compound & symmetry & method & remark & total magnetic moment per atom [μB/atom] \\
\hline
monoclinic Al2 Mg3 N4 & C2/c, no. 15 & r2SCANh & - & 0.0 \\
monoclinic Mg8 O16 V5 & C2/m, no. 12 & r2SCAN+U & the magnetic order is undecided & 0.1 \\